Simulation summary

Within LDA, Ga₃AlN₂P₂ (space group #35) is found to have an elastic-constant Debye temperature TD of 521.0 K.
Within PBE, HfWN₂ (space group #187) is found to have an elastic-constant Debye temperature TD of 480.8 K.
Within MACE-MPA-0 (machine-learned potential), In4AlGa3O12 (space group R3) is found to have an elastic-constant Debye temperature TD of 505.1 K.
Within rigid-ion Morse (force field), MgZnGeO₄ (space group #74) is found to have an elastic-constant Debye temperature TD of 625.8 K.
LaSiGeNbO8 (space group I-4m2) was studied in r2SCAN, where its elastic-constant Debye temperature TD equals 541.4 K.
Within PET-MAD-S 1.6 (machine-learned potential), Sr₂Pb₂Bi₂AsCl₃ (space group #8) is found to have an elastic-constant Debye temperature TD of 135.9 K.
Within PBEsol, Ga₃AlN₃P (space group #8) is found to have an elastic-constant Debye temperature TD of 570.3 K.
CdMg₃SeS₃ (space group #25) was studied in PBEsol, where its elastic-constant Debye temperature TD equals 273.1 K.